With r2SCAN, of the electrons alone, at long wavelengths, we obtain for K2AuAs (Cmcm) a Δn of 0.704.
Calculations on As2MoTe2W (P63mc) (spin polarization neglected) with r2SCAN+D4 yield a D_calc of 8.47 g/cm³.
Experiment gives Pd2Sn (Pnma) a density of 11.08 g/cm³ (paolovite, calculated from cell, X-ray). With r2SCAN meta-GGA, we obtain for Co2Si-type Pd2Sn a D_calc of 10.91 g/cm³, an energy above the convex hull of competing phases of -11 meV/atom, an E_coh of 4.32 eV per atom and a density of states at the Fermi level of 0.36 per eV per atom.
Measurements on SnO (P4/nmm) find a smallest direct gap of 2.27 eV. With G₀W₀@r2SCAN, we obtain for tin monoxide (SnO) (P21/c) (start: r²SCAN) a lowest direct QP gap from one-shot GW starting from r2SCAN of 2.30 eV and a G₀W₀/r²SCAN gap difference Eg(direct) − Eg(fundamental) of 0.00 eV.